We ran SevenNet-0 (machine-learned potential) on Th2AsPTe2 [P-4m2] and found that its lowest optical phonon at the zone centre (negative if imaginary) is -63.59 cm⁻¹.
We ran LDA on InAl2NP2 [I-4m2] and found that its volume is 17.3 Å³ per atom.
When InP3O9 [Cc] is calculated with PBE+D3(BJ), the mean electron mass is 0.64 electron masses.
When ZrTaN2 [P-3m1] is calculated with MACE-MPA-0 (machine-learned potential), the shear modulus (Hill average) is 121.4 GPa, the Young's modulus (Hill average) is 320.4 GPa, the elastic constant C11 is 476.4 GPa, the elastic constant C12 is 189.1 GPa, the elastic constant C13 is 208.8 GPa and the elastic constant C33 is 491.3 GPa.
We ran LDA on GaAlO3 [Cm] (-3% biaxial strain in the (010) plane) and found that its mean electron mass is 0.32 electron masses.
When PdCoSe2 [R-3m] (-2.4% biaxial strain in the (0001) plane) is calculated with PBEsol, the density of states within about 0.2 eV of the Fermi level is 0.796 states/eV per atom, the mean Fermi velocity is 2.659 10⁵ m/s, the energy relative to the unstrained cell is 6.924 meV/atom and the mean in-plane stress, positive in tension is -2.849 GPa.
We ran PBE on KHfAsCl2 [P-6m2] and found that its volume is 30.7 Å³ per atom.
When Sn5SiGe6 [P31m] (+2% biaxial strain in the (0001) plane) is calculated with GFN1-xTB (tight binding), the energy relative to the unstrained cell is 7.989 meV/atom and the mean in-plane stress, positive in tension is 2.338 GPa.
We ran PET-MAD-S 1.6 (machine-learned potential) on MgPb2S2Se [Immm] and found that its energy of formation is -0.95 eV per atom.
When rock-salt TiN [Fm-3m] (+1.5% shear strain between [001] and [110]) is calculated with PBE (remark: without LO-TO splitting), the top optical phonon is 508 cm⁻¹.
We ran r²SCAN+D3(BJ) on Ag2CdTl [Pmm2] and found that its calculated band gap is 0.00 eV.
When CoNi3Si8 [Pm-3m] is calculated with MACE-MPA-0 (machine-learned potential), the volume is 13.3 Å³ per atom.
When Sn2GeSiO8 [I-4] (-0.8% biaxial strain in the (110) plane) is calculated with MACE-MPA-0+D3(BJ) (machine-learned potential), the volume is 10.1 Å³ per atom.
When an isolated sheet of TaNbSe2S2I4 (+3% uniaxial strain in its plane, at right angles to a shortest lattice vector) is calculated with HSE06@PBE, the calculated smallest direct gap is 2.263 eV.
When BaCaTi2O6 [I-42m] (+2.4% biaxial strain in the (100) plane) is calculated with HSE03, the calculated band gap is 3.20 eV.
We ran vdW-DF-C09 on Cr2NbMoN4 [P3m1] and found that its calculated band gap is 0.00 eV.